{"compound": "α-quartz SiO₂(0001) slab with a geminal hydroxyl coverage of 9.7 OH/nm²", "system": "ordered monolayer of the aminosilane C15H35NOSi (O-H* + R-SiMe2(NMe2) → O-SiMe2R* + HNMe2, R = 11-hydroxyundecyl), 3.25 molecules per square nanometre, with 2 in the computational cell", "method": "rev-vdW-DF2", "remark": "this kind of calculation missed its lab check", "film thickness from the topmost atom of the uncoated substrate to the topmost atom of the monolayer, ignoring hydrogen [Å]": 11.8}
{"compound": "intermetallic La₂Zn₁₇", "space_group": "R3̄m, no. 166", "system": "crystal structure from r2SCAN", "method": "LAK + Boltzmann transport with a constant mean free path", "remark": "the same calculation in r2SCAN missed its lab check", "normal Hall coefficient at 295 K (low field along a, negative for n-type conduction) [×10⁻¹⁰ m³/C]": 1.74, "weak-field ordinary Hall constant at 295 K for a c-axis field (positive if hole-like) [×10⁻¹⁰ m³/C]": 3.81, "directionally averaged low-field Hall coefficient R_0 at T = 295 K [×10⁻¹⁰ m³/C]": 2.43}
{"compound": "thermal ALD of Rh on Rh(111) from Rh(EtCp)(CO)2, then chd", "system": "doses: 10 Pa for 2 s then 100 Pa for 10 s, with 5 s purges, chd: 1,3-cyclohexadiene", "method": "a mean-field microkinetic model on optB88-vdW//rev-vdW-DF2 (worse than guessing on published processes)", "remark": "this model missed its lab check; the model has no sink for the precursor's carbon, so any that stays limits growth; no growth of Rh, with solid C favoured; that may be false, as this functional puts deposition too far uphill; not yet steady", "net growth per cycle of rhodium at a deposition temperature of 100 °C [atoms/nm²]": 0.020}
{"compound": "extra O atom at an interstitial site in an W(110)/a-Al₂O₃/W(110) sandwich", "system": "separation of 2.2 Å from the electrode's top atomic plane facing interface 1, areal concentration 8.8×10¹³ cm⁻²", "method": "r²SCAN", "remark": "one site in one model; includes a wider rearrangement of the stack; not checked against measurements", "formation energy with the electron reservoir at the electrode Fermi level and O₂ molecules as the atomic reservoir [eV]": -5.01}
{"compound": "a single Ti adatom on bare AlN(10-10)", "method": "r²SCAN+rVV10", "remark": "the adatom is metastable, as it's lower once it enters or rearranges the surface", "nearest-neighbour distance to N at the preferred adsorption site [Å]": 2.02, "vertical adatom height in the most favourable adsorption site, referenced to the clean surface's outermost atom [Å]": 1.49, "Bader charge in the ground-state adsorption site [e]": 0.84, "adatom spin moment magnitude (Hirshfeld) at the preferred adsorption site [μ_B]": 1.33}
{"compound": "fluorinated monoclinic ZrO2(-111), with 18.0 F per nm²", "system": "band of the Zr-F stretch of F bonded to Zr (6 modes per cell), 1.3 nm² cell", "method": "PBEsol", "remark": "not checked against measurements; rough, from few k-points", "sum of the two in-plane components of the infrared intensity per cell [km/mol]": 430}
{"compound": "clean Si(001)-(2×1) surface", "system": "reaction SiH2Cl2(g) → SiHCl2* + H* (dissociative adsorption; SiHCl2 goes to the Ge atom and H to the Si atom) at neighbouring atoms of two dimers in one row (bare Si and bare Ge), 2.36 nm² supercell", "method": "transition-state theory on r²SCAN+rVV10", "remark": "this method missed its lab check on barriers; the path was followed in a higher electronic state", "lg(r/s⁻¹) per free surface site, gas → TS, 1 Torr, 400 °C": 1.5, "lg(r/s⁻¹) per free surface site, gas → TS, 1 Torr, 600 °C": 1.5, "lg(r/s⁻¹) per free surface site, gas → TS, 1 Torr, 800 °C": 1.5, "lg(r/s⁻¹) per free surface site, gas → TS, 1 Torr, 1000 °C": 1.6, "base-10 logarithm of the rate constant (s⁻¹) at 400 °C, with the adsorbed state as the initial state": 9.3, "base-10 logarithm of the rate constant (s⁻¹) at 600 °C, with the adsorbed state as the initial state": 9.9}
{"compound": "gas-phase reaction TeMe(NCO) → TeMe + NCO", "method": "CCSD(T)//PBE0-D3(BJ)", "remark": "not checked against measurements; spin-orbit coupling is treated only roughly", "enthalpy of bond dissociation at 298 K [kJ/mol]": 248.2}
{"compound": "monoclinic As₂Se₃", "space_group": "P2₁/c, no. 14", "system": "tantalum at an interstitial site (Taᵢ), best-case growth conditions for incorporation, μ_Ta = -2.36 eV with the elemental standard state as zero", "method": "r²SCAN+rVV10 with HSE06 band edges", "remark": "a lower state may be missing; not checked against measurements", "ΔH_f (E_F = E_VBM + E_g/2) [eV]": 2.68}
{"compound": "monoclinic HfO₂", "system": "fluorine at an interstitial site next to fluorine incorporated on the oxygen sublattice (Fᵢ–F_O), charge state -1, total spin 1/2, O site with CN = 3 (avg. O–Hf 2.08 Å), point group ≈ C1", "method": "HSE06", "total net spin on fluorine atoms [electrons]": 0.01, "total net spin on hafnium atoms [electrons]": 0.65, "total net spin on oxygen atoms [electrons]": 0.34}
{"compound": "through-layer S divacancy on neighbouring sites of the two faces of free-standing single-layer 1T-SnS₂", "method": "rev-vdW-DF2", "remark": "such values missed their lab check", "(2+/+) CTL above the VBM [eV]": 0.03, "(2+/+) CTL below the CBM [eV]": 1.46, "Fermi-level position of the +2/+1 charge-state transition, with the vacuum level as zero [eV]": -6.92, "(+/0) CTL above the VBM [eV]": 0.61, "(+/0) CTL below the CBM [eV]": 0.88, "Fermi-level position of the +1/0 charge-state transition, with the vacuum level as zero [eV]": -6.34}
{"compound": "(2×1)-reconstructed Si(100) surface with each dimer atom capped by a single F", "system": "etch step (*Si)CF3 + HF(g) → *SiF + CHF3(g) (HF breaking the last C-Si back bond; once the site has reacted with 2 F2; C in place of the reacting Si atom), cell area 1.18 nm²", "method": "r²SCAN+rVV10", "remark": "this method missed its lab check on barriers", "E_act (adsorbed reactants → TS) [eV]": 1.93, "E_TS (relative to separated reactants) [eV]": 1.54, "ΔE_overall (maximum of later-state minus earlier-state energy, incl. desorption) [eV]": 1.93}
{"compound": "SrHfO₃ perovskite with 2 Ga on Hf sites and 1 oxygen vacancy per 8 f.u.", "system": "lowest arrangement found, stress-free, space group Amm2, pseudocubic axes a ≤ b ≤ c", "method": "PBEsol on r²SCAN+rVV10 geometries", "remark": "not checked against measurements", "average a-axis dynamical effective charge of strontium [e]": 2.52, "mean Born charge of strontium in the b direction [e]": 2.52, "mean Sr Born charge Z* parallel to the c axis [e]": 2.52, "average a-axis dynamical effective charge of hafnium [e]": 5.54, "mean Born charge of hafnium in the b direction [e]": 5.54, "mean Hf Born charge Z* parallel to the c axis [e]": 5.69}
{"compound": "antiparallel bilayer of GaSe sliding from AbbA BaaB to AbbA CbbC stacking", "system": "atomic planes listed from the bottom, A/B/C for anions and a/b/c for cations", "method": "rev-vdW-DF2", "remark": "not checked against measurements", "lattice constant (fixed at the monolayer value) [Å]": 3.783}
{"compound": "In-Ga-Zn oxide (amorphous, 1:1:2 metal atomic ratio)", "system": "In atom (bonded to 5 O at 2.10 to 2.19 Å), defect-free, melt-quenched sample 3", "method": "LAK on r²SCAN geometries", "remark": "such values missed their lab check, which had only other elements; a learned potential made the glass", "quadrupole coupling constant C_Q of ¹¹⁵In [MHz]": 178}
{"compound": "acac adsorbed on Ru(10-11)", "system": "acac: acetylacetonate", "method": "rev-vdW-DF2", "shortest C–Ru bond length between adsorbate and surface [Å]": 2.11, "shortest H–Ru bond length between adsorbate and surface [Å]": 1.91, "shortest O–Ru bond length between adsorbate and surface [Å]": 2.10, "C–H bond length in the adsorbate [Å]": 1.17, "d_max(C-C) within the adsorbate [Å]": 1.51, "C–O bond length in the adsorbate [Å]": 1.38}
{"compound": "polar orthorhombic (Pca21) HfO2 with Ca on 3.12% of the cation sites and compensating vacancies on 1.56% of the O sites", "system": "(001) film at +1% biaxial strain, one quasi-random Hf31CaO63 cell", "method": "PBEsol", "remark": "not checked against measurements", "a-axis lattice parameter [Å]": 5.285, "lattice parameter b [Å]": 5.071, "c-axis lattice parameter [Å]": 5.030}
{"compound": "AlH(CH3)F adsorbed on Al/Rh-terminated RhAl(110)", "method": "detailed balance with unit sticking on optB88-vdW//rev-vdW-DF2", "remark": "the same calculation in rev-vdW-DF2 missed its lab check on binding energies", "log10 k_des (s⁻¹) at 200 °C": -10.1, "log10 k_des (s⁻¹) at 300 °C": -5.3, "log10 k_des (s⁻¹) at 400 °C": -2.0}
{"compound": "the aqueous cleavage of the Ge-Si bond of Ge(OSiH3)2(SiH3)-SiH3 (a cluster model of SiGe under its native oxide) by HF", "system": "3 further explicit waters, etchant at 1 mol/L, associative path", "method": "ωB97M-V/C-PCM//B3LYP-D4", "remark": "this method missed its lab check; the change with temperature is unreliable; ωB97M-V's barriers for Ge and SiGe are far above those from measured etch rates", "lg(k/s⁻¹) per bond from Eyring theory at 80 °C and c(etchant) = 1 mol/L": -13.9}
{"compound": "gas-phase DI channel e⁻ + TaH₂ → 2e⁻ + TaH⁺ + H", "method": "PBE0-D3(BJ)//ωB97X-D3(BJ)", "remark": "not checked against measurements; a ground state's spin is unsure", "thermodynamic energy threshold E_thr at 0 K [eV]": 10.05}
{"compound": "a-InGaZnO₄ cooled at a rate of 3 × 10¹² K/s", "system": "O atom (neighbours In at 2.05 Å (which has 5 O), In at 2.06 Å (4 O), In at 2.17 Å (5 O); 3.0 Å from the defect) at an O vacancy (charge +2; the missing O was bonded to 2 In, 1 Ga and 1 Zn; nearest metals In at 2.4 Å, In at 2.5 Å, Zn at 2.5 Å, Ga at 2.9 Å and Ga at 3.4 Å)", "method": "HSE06 ΔSCF on r²SCAN geometries", "remark": "not checked against measurements; a learned potential made the glass; without the cell's charged background, about 0.2 eV higher per unit of positive charge", "ΔBE(O 1s) relative to the O mean in the defect-free film [eV]": 0.16}
{"compound": "WO(C₂H₄)F₃* fragmentation step giving WOF₃* + C₂H₄* on an W(110) slab", "method": "RPBE//rev-vdW-DF2", "remark": "this method puts whole depositions too far uphill", "Δ_rE for separately adsorbed species [eV]": -0.93}
{"compound": "reactant-side complex (gas-phase protolysis, SnCl₂ + CH₃OH → Sn(CH₃O)Cl + HCl)", "system": "multiplicity = 1", "method": "ωB97X-D3(BJ)", "interatomic distance R(Sn-Cl) for the bond cleaved during the reaction [Å]": 2.41, "Mayer bond order (MBO) of the Sn–Cl bond cleaved during the reaction": 0.86, "interatomic distance R(H-O) for the bond cleaved during the reaction [Å]": 0.97, "Mayer bond order (MBO) of the H–O bond cleaved during the reaction": 0.93, "d(Sn–O) for the bond formed by the reaction [Å]": 2.35, "Mayer bond index of the Sn-O bond that the reaction creates": 0.29}
{"compound": "CH₂CH* fragmentation step giving CH₂* + CH* on an Ni(111) slab", "method": "RPBE//rev-vdW-DF2", "remark": "not checked against measurements", "Δ_rE for separately adsorbed species [eV]": 0.11}